Calculated properties

[rVV10] cubic C1 O2 (Pa-3): total energy with respect to the P42/mnm structure = -7.15 meV/atom